{"formula": "Ag2ZrSn", "sg": "P4/mmm, no. 123", "xc": "DFT (r2SCAN)", "R(450 nm) [%]": 45, "R(550 nm) [%]": 44, "R(633 nm) [%]": 44, "R(650 nm) [%]": 44}
{"formula": "CaPdPtAl2", "sg": "P4/nmm, no. 129", "xc": "DFT (r2SCAN)", "R(450 nm) [%]": 61, "R(550 nm) [%]": 67, "R(633 nm) [%]": 71, "R(650 nm) [%]": 72}
{"formula": "Zr2ZnB2", "sg": "Cmmm, no. 65", "xc": "DFT (r2SCAN)", "R(450 nm) [%]": 44, "R(550 nm) [%]": 47, "R(633 nm) [%]": 46, "R(650 nm) [%]": 46}
{"formula": "ordered CaPd2Ge0.5Si0.5", "sg": "P-3m1, no. 164", "xc": "DFT (r2SCAN)", "R(450 nm) [%]": 38, "R(550 nm) [%]": 42, "R(633 nm) [%]": 65, "R(650 nm) [%]": 67}
{"formula": "CrCo3Ni4", "sg": "I4/mmm, no. 139", "xc": "DFT (r2SCAN)", "R(450 nm) [%]": 64, "R(550 nm) [%]": 67, "R(633 nm) [%]": 69, "R(650 nm) [%]": 69}
{"formula": "Ga6Al7", "sg": "C2/m, no. 12", "xc": "DFT (r2SCAN)", "R(450 nm) [%]": 91, "R(550 nm) [%]": 90, "R(633 nm) [%]": 90, "R(650 nm) [%]": 90}
{"formula": "ordered SnSb0.8As0.2", "sg": "I4/mmm, no. 139", "xc": "r2SCAN+rVV10", "R(450 nm) [%]": 84, "R(550 nm) [%]": 82, "R(633 nm) [%]": 82, "R(650 nm) [%]": 82}
{"formula": "Ti3Ga4", "sg": "I4/mmm, no. 139", "xc": "DFT (r2SCAN)", "R(450 nm) [%]": 48, "R(550 nm) [%]": 51, "R(633 nm) [%]": 48, "R(650 nm) [%]": 49}
{"formula": "ScAuIn", "sg": "P6_3/mmc, no. 194", "xc": "DFT (r2SCAN)", "R(450 nm) [%]": 49, "R(550 nm) [%]": 56, "R(633 nm) [%]": 58, "R(650 nm) [%]": 58}
{"formula": "Zr2BiP", "sg": "R3m", "xc": "DFT (r2SCAN)", "R(450 nm) [%]": 49, "R(550 nm) [%]": 52, "R(633 nm) [%]": 52, "R(650 nm) [%]": 51}
{"formula": "Ni8Ga2Sb", "sg": "C2/m, no. 12", "xc": "DFT (r2SCAN)", "R(450 nm) [%]": 45, "R(550 nm) [%]": 55, "R(633 nm) [%]": 60, "R(650 nm) [%]": 61}
{"formula": "Pt3Si", "sg": "I4/mcm, no. 140", "xc": "DFT (r2SCAN)", "R(450 nm) [%]": 51, "R(550 nm) [%]": 56, "R(633 nm) [%]": 56, "R(650 nm) [%]": 56}
{"formula": "Pd2Au7", "sg": "P-31m, no. 162", "xc": "DFT (r2SCAN)", "R(450 nm) [%]": 52, "R(550 nm) [%]": 59, "R(633 nm) [%]": 65, "R(650 nm) [%]": 66}
{"formula": "YbCuAl", "sg": "P-62m, no. 189", "xc": "DFT (r2SCAN)", "R(450 nm) [%]": 52, "R(550 nm) [%]": 54, "R(633 nm) [%]": 60, "R(650 nm) [%]": 60}
{"formula": "LaCuAuGa2", "sg": "Imm2, no. 44", "xc": "DFT (r2SCAN)", "R(450 nm) [%]": 50, "R(550 nm) [%]": 58, "R(633 nm) [%]": 61, "R(650 nm) [%]": 63}
{"formula": "WMo4Cr", "sg": "P4/mmm, no. 123", "xc": "DFT (r2SCAN)", "R(450 nm) [%]": 58, "R(550 nm) [%]": 59, "R(633 nm) [%]": 58, "R(650 nm) [%]": 59}